Computed values

KAuPuSe$_{3}$ (potassium gold plutonium selenide) [Cmcm] was studied in r²SCAN+rVV10, where its electric field gradient V$_{zz}$ at Au equals -12.5 ×10²¹ V/m² and its electric field gradient asymmetry η at the gold nucleus equals 0.27.